* fluorinated (1̄11) face of monoclinic-phase HfO₂ carrying 18.3 fluorine atoms per square nanometer, I atom (bonded to Hf; one of 3 alike) of intact adsorbed HfI4, adsorbed at an areal density of 0.76/nm²: r2SCAN+rVV10 (remark: the surface is metastable, as it has a lower form; at best metastable, as a reacted form is lower; a bond of the surface opens) iodine–hafnium bond length 2.68 Å, height along the surface normal, measured from the adsorbate-free slab's topmost heavy atom 3.5 Å
* uncovered (111) face of CoSi₂ with a terminal silicon–cobalt–silicon trilayer, I atom (in HfI3; bonded to Hf, and to Si of the surface; one of 2 alike) of reacted HfI4 (split into HfI3 (on Co and Si) and I (on Co and Si)), adsorbed at an areal density of 0.91/nm²: r2SCAN+rVV10 (remark: other products may be lower) iodine–hafnium bond length 2.88 Å, I–Si bond length to the surface 2.75 Å, height along the surface normal, measured from the adsorbate-free slab's topmost heavy atom 2.7 Å